Computed values

PaLaK<sub>2</sub>Se<sub>4</sub> (space group P2/m) was studied in r²SCAN+rVV10, where its resistivity times mean free path along worst axis equals 170 ×10⁻¹⁶ Ω m² and its spin polarisation of current equals 79 %.
Cr<sub>3</sub>W<sub>4</sub> (space group P6/mmm) was studied in r2SCAN meta-GGA, where its resistivity times mean free path along worst axis equals 10.3 ×10⁻¹⁶ Ω m².
Within r2SCAN meta-GGA, Al<sub>3</sub>PdSc<sub>6</sub> (space group P2<sub>1</sub>/m) is found to have a resistivity times mean free path along worst axis of 47.7 ×10⁻¹⁶ Ω m² and a spin polarisation of current of -1 %.
Nb<sub>2</sub>FeSe<sub>4</sub> (space group C2/m) was studied in r2SCAN meta-GGA, where its resistivity times mean free path along worst axis equals 125 ×10⁻¹⁶ Ω m².
Within r2SCAN meta-GGA, La6Rh2PtN (space group R3) is found to have a resistivity times mean free path along worst axis of 43.0 ×10⁻¹⁶ Ω m².
Within r2SCAN meta-GGA, Pt<sub>2</sub>Pd<sub>8</sub>Ni (space group C2/m) is found to have a resistivity times mean free path along worst axis of 10.6 ×10⁻¹⁶ Ω m² and a spin polarisation of current of 29 %.
Ta<sub>2</sub>MnTe<sub>4</sub> (space group C2/m) was studied in r2SCAN meta-GGA, where its resistivity times mean free path along worst axis equals 125 ×10⁻¹⁶ Ω m².
Ba2MgPt3Ge4 (space group P-4m2) was studied in r2SCAN meta-GGA, where its resistivity times mean free path along worst axis equals 24.9 ×10⁻¹⁶ Ω m².